First-principles data

[r2SCAN ΔSCF on r2SCAN+rVV10 geometries] bare C54-TiSi2(001), surface Ti atom (bonded to 8 Si, and to Cl and Al of the adsorbate; 0.1 Å above the adsorbate-free surface's top heavy atom) beside reacted AlMeCl2 (inserted into a surface bond), coverage 0.64 per nm² (remark: its lab check passed, but had no case like this; the thin slab distorts; the surface is metastable, as it has a lower form; its calibration, in a metal, may not carry over; other products may be lower): Ti 2p3/2 core-level binding energy relative to EF (calibrated against one experimental peak) = 454.16 eV
[DD-PBE0 on HSE06 geometries] periclase (MgO), gallium–sodium complex (Ga_{Mg}–Na_{Mg}), charge -1, spin 1/2, about C2v symmetry, nucleus: Mg with 6 O at 2.07 to 2.14 Å, 4.15 Å from the atom with the most spin, mean of 2 alike (remark: this charge is never the stable one; the isotropic part lacks core polarization): isotropic part of the ²⁵Mg hyperfine tensor = -6.17 MHz, ²⁵Mg axial hyperfine parameter b (A∥ = a + 2b) = -0.32 MHz
[r2SCAN on HSE06 geometries] ZB AsGa, carbon–vacancy complex (C_{As}–Va_{As}), charge +1, spin 1/2, about Cs symmetry, nucleus: Ga with 4 As at 2.45 to 2.47 Å, 3.99 Å from the atom with the most spin (remark: this charge is never the stable one): site spin magnetisation (Voronoi-cell integration) = 0.015 electrons
[B2GP-PLYP-D3(BJ)//ωB97X-D3(BJ)] gas-phase dissociative ionization e⁻ + YCl3(PMe3) → YCl2(PMe3) + Cl⁺ + 2 e⁻ (remark: not checked against measurements): thermodynamic threshold energy at 0 K = 18.70 eV
[rev-vdW-DF2//r2SCAN+rVV10] bulk FeF3 (space group R-3c), etch reaction FeF3(s) + CH4(g) → FeF2(CH3)(g) + HF(g) (remark: only r2SCAN+rVV10 has a lab check's verdict): overall energy of reaction per atom etched = 3.03 eV
[rev-vdW-DF2] CHCHCCHCHC on Pt(111) (remark: this method missed its lab check): formation energy relative to CH4(g) and H2(g) = 6.16 eV
[LAK on r2SCAN geometries] a-InGaZnO (In:Ga:Zn = 1:3:2), O atom (bonded to 1 In and 2 Ga; 2.53 Å from the defect) at an O vacancy (charge +2; the missing O was bonded to 1 In, 2 Ga and 1 Zn; nearest metals In at 2.0 Å, Ga at 2.3 Å, Zn at 2.4 Å, Ga at 2.4 Å and In at 2.7 Å) (remark: such values missed their lab check; a learned potential made the glass; includes a lasting rearrangement of the glass): ¹⁷O NMR quadrupolar coupling parameter C_Q = 3.88 MHz
[DFT-r2SCAN] a-InGaZnO (In:Ga:Zn = 2:3:1), In atom (neighbours O at 2.10, 2.10, 2.13 and 2.17 Å; nearest metal In at 3.25 Å; 2.25 Å from the defect) with the most spin in its sphere at an O vacancy holding one H (charge 0; as H on metal; the missing O was bonded to 2 In and 2 Ga; nearest metals Ga at 2.0 Å, In at 2.1 Å, Ga at 2.2 Å, In at 2.2 Å and Zn at 3.4 Å) (remark: not checked against measurements; a learned potential made the glass; it may ionize in a larger cell; this method's Ga and In couplings were 30 to 70% too small in two measured radicals; the isotropic part lacks core polarization; this form is never the stable one in HSE06): isotropic part of the ¹¹⁵In hyperfine tensor = 3766 MHz, smallest-magnitude principal value of the ¹¹⁵In hyperfine tensor = 3695 MHz, principal ¹¹⁵In hyperfine coupling constant of intermediate magnitude = 3700 MHz, ¹¹⁵In HFCC (largest-magnitude principal component) = 3903 MHz
[HSE06 on r2SCAN geometries] amorphous In-Ga-Zn oxide (In:Ga:Zn = 2:1:2), O atom (bonded to 3 In and 1 Ga; 3.29 Å from the defect) at interstitial H (charge +1; as a hydroxyl; nearest metals Zn at 2.5 Å, Ga at 2.5 Å, Zn at 2.5 Å, In at 2.7 Å and In at 2.7 Å) (remark: such values missed their lab check; a learned potential made the glass; includes a lasting rearrangement of the glass): ¹⁷O NMR quadrupolar coupling parameter C_Q = 2.10 MHz
[DFT-HSE06] polar orthorhombic HfO2 (space group Pca21, no. 29), silicon–silicon complex (Si_{Hf}–Si_{Hf}), charge -1, spin 1/2, about C1 symmetry, nucleus: Si with 6 O at 1.79 to 1.87 Å, part of the defect, 3.12 Å from the atom with the most spin (remark: this charge is never the stable one; the electron may be partly the host's own): site spin magnetisation (Voronoi-cell integration) = 0.011 electrons, s contribution to the site's PAW-sphere spin magnetisation = 0.004 electrons, local p-channel spin population (PAW-sphere projection) = 0.004 electrons, d-orbital spin population in the atom's PAW sphere = 0.002 electrons
[DFT-r2SCAN] antipolar orthorhombic (Pbca) HfO2 where Sr occupies 3.12% of the cation sites and the O sublattice has 1.56% compensating and 3.12% uncompensated vacancies, stress-free, one quasi-random Hf31SrO61 cell (remark: not checked against measurements): shortest cell edge in the pseudocubic setting = 5.015 Å, bpc (apc ≤ bpc ≤ cpc) = 5.074 Å, longest pseudocubic lattice parameter = 5.244 Å
[harmonic transition-state theory on optB88-vdW//rev-vdW-DF2] dissociation of adsorbed H2 into 2 H adatoms on Rh(111) with CHC preadsorbed at 4.0 nm⁻², 1.01 nm² cell (remark: the same calculation in rev-vdW-DF2 missed its lab check on clean surfaces' barriers; the surface itself rearranges): 300 °C reverse rate constant per site at unit coverages, log10(k/s⁻¹) = 6.3, base-10 logarithm of the reaction probability per incident gas molecule at 300 °C, if not blocked by the layer = -0.2
[PBEsol ΔSCF on r2SCAN+rVV10 geometries] (0001)-oriented wurtzite-phase ZnO, surface-hydroxylated to 5.6 bridging OH groups/nm², O atom (in CHO; bonded to C, and to Zn of the surface) of reacted HCOOH (split into OH (on Zn) and CHO (on O and Zn)), coverage 0.92 per nm² (remark: the slab has an unscreened polarization field; the slab's own field lowers the top's lines by roughly 0.2 eV against the substrate's; other products may be lower): O 1s BE (vs. E_vac of the adsorbate-free surface, one-point calibration to experiment) = 535.57 eV, O 1s chemical shift referenced to the substrate's own O 1s line = 2.04 eV
[transition-state theory on r2SCAN+rVV10] β-Si3N4(0001) with 6.0 OH and 6.0 NH per nm², etch step (*N)2(*NH)SiF + HF(g) → (*N)2SiF2···*NH2 (HF adding across the Si-N back bond (to *NH), with a neighbouring group of the surface as the proton's relay), 1.50 nm² cell (remark: this method missed its lab check on barriers; the surface is metastable, as it has a lower form): log10 of the rate constant in s⁻¹ for reaction from the adsorbed state at 25 °C = -8.9, log10 of the rate constant in s⁻¹ for reaction from the adsorbed state at 250 °C = 0.0, log10 of the rate constant in s⁻¹ for reaction from the adsorbed state at 600 °C = 4.7
[r2SCAN+rVV10] clean Si(001)-(2×1) surface, reaction SiHCl3(g) → SiCl3* + H* (dissociative adsorption) at facing atoms of two dimer rows (bare Si and bare Si), 2.36 nm² cell (remark: a bare dimer is flat rather than buckled in some state): change in the supercell dipole moment along the outward surface normal from the pre-reaction surface to the TS = -0.32 e Å, Hirshfeld charge on the reacting H atom in the transition state = -0.09 e, change in the cell's outward dipole with the products adsorbed, from the surface before the step = -0.04 e Å
[DFT-r2SCAN] additional antimony atom in an amorphous SiBCN matrix containing 8% hydrogen, charge +3, mean over cells' lowest sites (remark: the glass is a bond-switching model; the guest binds to a flaw of the glass in some cells): QTAIM charge of Sb = 1.35 e, total magnetization = 0.0 Bohr magnetons